[harmonic transition-state theory on optB88-vdW//rev-vdW-DF2] decomposition of surface-bound N2O to surface-bound N2 and O on Rh(111) with 3.0 coadsorbed PF3 per nm², slab cell with a surface area of 1.01 nm² (remark: the same calculation in rev-vdW-DF2 missed its lab check on clean surfaces' barriers): log10 of the rate constant of the forward reaction in s⁻¹ at 200 °C = 12.1, log10 of the rate constant of the forward reaction in s⁻¹ at 300 °C = 12.1, log10 of the rate constant of the forward reaction in s⁻¹ at 400 °C = 12.1, log10 of the site-normalized backward rate constant in s⁻¹ at unit coverages, 300 °C = -11.0, log10(reaction probability per collision from the gas) at 300 °C, site blocking by the layer ignored = 0.0
[HSE06] monoclinic hafnium dioxide (space group P2_1/c), W_{Hf}–Al_{Hf}, most favourable atomic arrangement for each defect charge (remark: the supercell may bias an open shell's anisotropy; not checked against measurements): P_min (q = -1, EF at VBM), lowest principal value of the elastic dipole tensor Pij (P > 0 for expansion) = -19.9 eV, intermediate principal value of the elastic dipole tensor (positive = expansive) for charge state -1, Fermi level at the VBM = -8.7 eV, most positive principal value of the elastic dipole tensor for charge state -1, Fermi level pinned at the VBM (positive for an expansive defect) = -6.2 eV
[ωB97M-V/C-PCM//B3LYP-D4] Si-Si bond cleavage in SiH(OSiH3)2-SiH3 (a cluster model of the native oxide on silicon) by OH⁻ in aqueous solution, associative pathway, 3 additional explicit waters, etchant concentration 1 mol/L (remark: this method missed its lab check; the change with temperature is unreliable): base-10 logarithm of the per-bond Eyring rate in s⁻¹ at 80 °C and an etchant concentration of 1 mol L⁻¹ = 6.2
[B3LYP-D4/C-PCM with no outer waters] [Bi(SO4)(OH)(H2O)5] in water, distorted pentagonal bipyramidal, singlet, ligand bound by 1 sulfuryl O; ligand, in any protonation state: sulfate: highest ν_harm = 3829 1/cm
[LC-ωPBE-D3(BJ)/SMD//B3LYP-D4] the aqueous cleavage of the Si-H bond of Si(SiH3)F2-H (a cluster model of silicon) by HF with H3O⁺, 3 further explicit waters, etchant at 1 mol/L, its parts already together, associative path (remark: this method missed its lab check): G_rel of the reactant complex (RC) at 25 °C, with the infinitely separated reactants set to zero = 35.8 kJ/mol, Gibbs free energy of the intermediate (adduct) relative to the separated reactants at 25 °C = 42.7 kJ/mol, ΔG(separated reactants → TS2) for Si–H bond cleavage with transfer of H at 25 °C = 73.4 kJ/mol, product-complex free energy at 25 °C, referenced to the free reactants = -69.9 kJ/mol
[r²SCAN + harmonic transition-state theory] hafnium monocarbide (HfC) (space group Fm-3m), diffusion of interstitial fluorine, in its equilibrium configuration F kicks out a host C atom and occupies its site (remark: not checked against measurements; most of the impurity would be trapped at vacancies, so a measured diffusivity would be lower; reaching this path from the most stable site may cost more): log₁₀ D (D in m²/s) at 100 °C = -45.0, log₁₀ D (D in m²/s) at 400 °C = -28.3, log₁₀ D (D in m²/s) at 800 °C = -20.7, diffusion activation energy Q (from the slope of the Arrhenius plot at 400 °C) = 2.76 eV, base-10 logarithm of the Arrhenius prefactor for diffusion in m²/s at 400 °C = -7.7
[r²SCAN+rVV10] polar Pca2₁ phase of Hf0.5Zr0.5O2 with 12.5 cat.% Ho and compensating vacancies on 3.12% of O sites, 0 GPa, Hf14Zr14Ho4O62 quasirandom supercell, single configuration, single domain, 1-axis on the long axis, 3-axis on the polarization vector as defined from cubic fluorite (remark: not checked against measurements): piezoelectric charge coefficient (d31) = 2.5 pm/V, piezoelectric charge coefficient (d32) = -3.5 pm/V, piezoelectric charge coefficient (d15) = 3.9 pm/V, piezoelectric charge coefficient (d24) = 10.2 pm/V
[r2SCAN] amorphous oxide of In and Ga in the atomic ratio 1:2, O atom (bonded to 1 In and 2 Ga; 2.14 Å from the defect) at interstitial H (charge +1; as a hydroxyl; nearest metals Ga at 2.4 Å, Ga at 2.4 Å, Ga at 3.0 Å, Ga at 3.1 Å and In at 3.4 Å) (remark: not checked against measurements; a learned potential made the glass; without the cell's charged background, about 0.2 eV higher per unit of positive charge; with the core hole its sign may differ): O 1s binding energy shift without final-state effects, relative to the O average in the defect-free film = -0.05 eV, initial-state chemical shift of the O 1s XPS binding energy from the same atom's defect-free value = 0.35 eV
[r2SCAN] interfacial Mg in the Cu(111)/TaN(111) coincidence cell (rocksalt TaN terminated by Ta), solute coverage 1 atom per 0.72 nm², 13:9 coincidence cell, 13.9° rotation, TaN strained -2.3% and -2.3% (remark: not checked against measurements; an idealized interface, with no sites tried inside the TaN; the partner has distorted; the conductor would break within itself first): free-surface segregation energy of a solute from a substitutional site in bulk Cu to the TaN fracture surface (negative if bound) = -0.71 eV
[r²SCAN+rVV10] amorphous InGaZnO4 with 6.9 OH per nm², band of the In-O stretch of OH bonded to Ga and In (mixed with the Ga-O stretch of OH bonded to Ga and In; one mode per cell) at the reacting site after the step O-H* + AlMe3 → O-AlMe2* + CH4, 1.2 nm² cell (remark: such values missed their lab check in r2SCAN+rVV10; one small patch, and a learned potential made the glass; the product may have lower forms; less sure, as it couples to atoms that were held): harmonic frequency = 464 1/cm, harmonic frequency of the deuterated isotopologue (D replacing H) = 416 1/cm
[HSE06 on r²SCAN geometries] amorphous Ga-Zn oxide (Ga:Zn = 5:1), O atom (bonded to 2 Ga and 1 Zn; 2.86 Å from the defect) at an O vacancy (charge 0; the missing O was bonded to 3 Ga; nearest metals Ga at 1.5 Å, Ga at 1.6 Å, Ga at 2.1 Å, Ga at 3.6 Å and Ga at 3.7 Å) (remark: such values missed their lab check; a learned potential made the glass): ¹⁷O NMR quadrupolar coupling parameter C_Q = 4.98 MHz
[r²SCAN molecular dynamics] GaN(10-10), with one OH on each top Ga and one H on each top N, recoil ejection of NH from the surface, kick along the outward normal to the group NH as a whole, which has 3 N-Ga bonds to the surface and whose N lies 2.22 Å below the highest atom, 0.99 nm² cell at 0 K, one trajectory after a recoil of 8.318 eV: maximum pull-back force F_max(NH) = 6.85 eV/Å, NH height relative to its initial position at maximum force = 0.89 Å, polar ejection angle θ of NH at the moment of escape = 14 °, lateral kinetic energy of NH as it clears the surface = 0.03 eV, kinetic energy of the NH group about its centre of mass as it comes free = 0.32 eV, slab kinetic energy at the moment of NH escape = 0.58 eV
[optB86b-vdW on r²SCAN geometries] Mo3Al (space group Pm-3n), manganese diffusion by exchange with a vacancy, Mo-site substitutional–vacancy pair, vacancy also on the Mo site (remark: not checked against measurements; an upper bound; activation energies built on it missed their lab check): migration energy along [010] = 2.87 eV, upper bound on the barrier to 3D long-range migration, Em = 2.87 eV, peak energy of the highest impurity–vacancy exchange step, measured from the most strongly bound impurity–vacancy pair = 2.35 eV
[PBEsol ΔSCF on r²SCAN geometries] diamond cubic silicon, Ni_{i}–S_{Si}, charge 0, atom: Si with 1 Ni at 2.29 Å, 3 Si at 2.35 to 2.40 Å and 1 S at 2.37 Å, 2.3 Å from the defect (remark: such values missed their lab check; one k-point can split like atoms by about 0.3 eV; the frozen core may make Si's shifts 10 to 20% too large): Si 2p core-level shift (CLS) referenced to the ideal bulk crystal = 0.54 eV
[B3LYP-D4/C-PCM] the aqueous cleavage of the Si-H bond of SiH(GeH3)2-H (a cluster model of SiGe) by water (helped by H3PO4), 3 further explicit waters, etchant at 1 mol/L, direct path with no adduct (remark: this method missed its lab check): free energy rise between the two structures that determine the ωB97M-V barrier (25 °C) = 138.1 kJ/mol
[r2SCAN] amorphous In-Ga-Zn-O (In:Ga:Zn = 5:1:6), O atom (bonded to 2 In and 2 Zn; 3.89 Å from the defect) at an O vacancy holding one H (charge +1; as H on metal; the missing O was bonded to 3 In; nearest metals In at 2.1 Å, In at 2.3 Å, In at 2.5 Å, Zn at 3.4 Å and In at 3.5 Å) (remark: such values missed their lab check; a learned potential made the glass): ¹⁷O NMR quadrupolar coupling parameter C_Q = 6.38 MHz, asymmetry parameter of the nuclear quadrupole interaction = 0.03
[PBEsol on r²SCAN geometries] ruthenium monosilicide (RuSi) (space group Pm-3m), Ag solute, Δμi ≤ 0 and vacancy E_f ≥ 0 as the only bounds on the rich limits, no limits from other compounds (remark: the same calculation in r2SCAN missed its lab check; may not be converged with the cell's size; this route is in doubt): equilibrium activation energy Q for diffusion via Ru vacancies in the Ru-rich limit, measured from its lowest-energy site = 6.68 eV, Q (V_Si mechanism, equilibrium, Ru-rich, from the most stable site) = 2.71 eV, Q (V_Ru mechanism, equilibrium, Si-rich, from the most stable site) = 4.03 eV, equilibrium activation energy Q for diffusion via Si vacancies in the Si-rich limit, measured from its lowest-energy site = 3.74 eV
[HSE06 on r²SCAN geometries] amorphous In-Ga-Zn-O (In:Ga:Zn = 1:1:2), O atom (bonded to 1 In, 1 Ga and 2 Zn; 3.17 Å from the defect) at an O vacancy holding one H (charge -1; as H on metal; the missing O was bonded to 2 In and 2 Zn; nearest metals Zn at 1.9 Å, In at 2.1 Å, Zn at 2.7 Å, In at 3.0 Å and Ga at 3.2 Å) (remark: such values missed their lab check; a learned potential made the glass; metals trap two of the electrons, and in HSE06 such forms are almost never as stable as charge +1): ¹⁷O NMR quadrupolar coupling parameter C_Q = -4.26 MHz
[ωB97X-D3(BJ)] gas-phase protolysis SiH(N(CH3)2)3 + HI → SiHI(N(CH3)2)2 + HN(CH3)2: Si-I distance (new bond, first product) = 2.46 Å, Si-I Mayer BO (bond formed, product 1) = 1.06, net atomic charge of Si in the first product by Hirshfeld partitioning = 0.37 e, length of the newly formed H–N bond in the second product = 1.01 Å, Mayer bond order of the new H-N bond in the second product = 0.98
[r²SCAN+rVV10] hydroxylated α-Al2O3(0001), with 15.3 bridging OH per nm², band of the symmetric Mo-F stretch of F bonded to Mo (mixed with the Al-O stretch of OH bonded to two Al; bend of OH bonded to two Al; one mode per cell) at the reacting site before the step O-H* + O-MoF5* → (O)2MoF4* + HF (earlier: MoF6 binds at O-H and loses F as HF), 1.4 nm² cell: mean length of the bonds involved in the stretch = 1.858 Å, Cartesian interatomic force constant along the bond = 22.3 eV/Å²
[r²SCAN+rVV10 with PBEsol's Born charges and ε∞] perovskite BaZrO3 with 2 Al for Zr and 1 O vacancy in 8 formula units, lowest arrangement found, stress-free, space group Amm2, pseudocubic axes a ≤ b ≤ c, single domain at 0 K and fixed strain (remark: this method missed its lab check; its symmetry isn't settled): average static dielectric constant = 38.5, static k-value in the a direction = 36.0, static permittivity εb = 36.0, static permittivity εc = 43.7
[ωB97X-D3(BJ)] product complex of the gas-phase ligand exchange Co(Me-amd)2 + AlCl3 → Co(Me-amd)Cl + Al(Me-amd)Cl2, quartet; Me-amd: N,N'-dimethylacetamidinate: entropy with respect to the infinitely separated reactants (298 K, 1 bar) = -212.5 J/(mol K), length of the additional Co-Cl bond between the two reactants = 2.39 Å, MBO of the extra Co–Cl bond between the two reactants = 0.46, length of the additional N-Al bond between the two reactants = 1.86 Å, MBO of the extra N–Al bond between the two reactants = 0.85, total Hirshfeld charge of the reactant 1 fragment = 0.29 e
[DD-PBE0 on HSE06 geometries] w-aluminum nitride, Zr_{Al}–O_{N}, charge -1, spin 1/2, about Cs symmetry, nucleus: N with 3 Al at 1.85 to 1.88 Å and 1 Zr at 2.12 Å, 2.12 Å from the atom with the most spin, mean of 2 alike: isotropic ¹⁴N hfcc = -0.26 MHz, ¹⁴N anisotropic hyperfine constant b (A∥ = a + 2b) = 1.45 MHz, quadrupolar coupling constant CQ for nitrogen-14 = -0.84 MHz, Voronoi spin population of the atom = 0.042 electrons
[LC-ωPBE-D3(BJ)/SMD//B3LYP-D4] aqueous silicon oxynitride etch step in which water breaks the Si-O bond of the model cluster Si(NH2)(OH)2-OSiH3 with the help of NH3, explicit solvation by 3 further H2O, 1 mol dm⁻³ etchant, associative mechanism as an alternative to the lowest route found (remark: this method missed its lab check): ΔG‡ at 25 °C (maximum rise in G from the reactants or any prior minimum) = 63.8 kJ/mol
[PBEsol] Ru(0001) with no preadsorbed species, band of the twist of CH2 bonded to N and Ru (mixed with the rock of CH2 bonded to N and Ru; rock of CH3 bonded to N; one mode per cell) at the reacting site after the step NMe2* → MeN=CH2* + H* (earlier: NMe2 is adsorbed alone), 1.0 nm² per periodic cell (remark: not checked against measurements; the product may have lower forms): integrated IR absorption intensity per cell, polarised along the surface normal = 0.2 km/mol
[r²SCAN molecular dynamics] MgO (space group Fm-3m), recoiling O atom, bonded to 6 Mg, 184-atom cell at 0 K, kicked about 3° off [211], 33° from pointing at a bonded neighbour, on a line that passes 1.1 Å from the Mg atom 1.8 Å ahead (remark: this method missed its lab check in oxides): Ed (any lasting lattice damage) = 41.0 eV, displacement threshold energy Ed for creating a Frenkel pair of any atom = 41.0 eV
[r²SCAN+rVV10] a bilayer of GaSe-type GaInTe2 (Te-Ga-In-Te from the bottom) in AbbA AbbA stacking, sites lettered from the bottom, anions in capitals (remark: not checked against measurements): relative stacking energy (AbbA BccB set to zero) = 90.29 meV per unit cell, spacing of the atomic planes bounding the van der Waals gap = 4.277 Å, electrostatic potential step Δφ across the slab (vacuum above minus below) = -209.0 mV
[HSE06 on r²SCAN+rVV10 geometries] monoclinic (P21/c) Hf0.5Zr0.5O2 with Sn on 6.25% of the cation sites, clamped to the polar phase's (111) plane at +2% biaxial strain, in its own lowest orientation, one quasi-random Hf15Zr15Sn2O64 cell (remark: not checked against measurements): energy difference from the polar Pca2_1 film, E − E_film(Pca2_1) = -0.9 meV per formula unit
[r2SCAN] titanium aluminide (TiAl) (space group P4/mmm), L1₀, uniaxial compressive stress along [100], all other stress components zero (remark: run without spin, though a magnetic state lies lower at the highest stress): ε_trans along [010] at ε_axial = −12% = 4.6 %, ε_trans along [010] at ε_axial = −14% = 5.5 %, ε_trans along [010] at ε_axial = −16% = 6.6 %
[RPBE-D3(0) on r²SCAN+rVV10 geometries] isolated F atom on a free-standing pristine graphene sheet (remark: barely checked against measurements): adsorption energy E_ads at the most favourable site (referenced to the free atom, positive means bound) = 1.53 eV, deepest-site energy with respect to half a F2 molecule = -0.56 eV
[HSE06] film of HfO2 on SiO2-covered Si(001), O atom (bonded to 1 Si at 1.58 Å and 1 Hf at 2.02 Å with an angle of 128°; 2.2 Å from the defect's centre; 0.6 Å into the amorphous HfO2 from the SiO2/HfO2 interface nearest the channel's upper face) at an O vacancy (charge +1; spin moment 1 μB; 2.7 Å into the amorphous HfO2 from the SiO2/HfO2 interface nearest the channel's upper face) in a stack (remark: one small model of the interface): net charge on O from ground-state IAO population analysis = -0.86 e
[ωB97X-D3(BJ)] the transition state of the gas-phase ligand exchange MoF5 + SiCl4 → MoClF4 + SiCl3F, doublet path: interatomic distance R(Mo-F) of the cleaving bond = 2.10 Å, Mayer bond index of the breaking Mo···F bond = 0.32, interatomic distance R(Si-Cl) of the cleaving bond = 2.39 Å, Mayer bond index of the breaking Si···Cl bond = 0.58, Mo···Cl separation in the nascent bond = 2.42 Å, MBO of the forming Mo–Cl bond = 0.72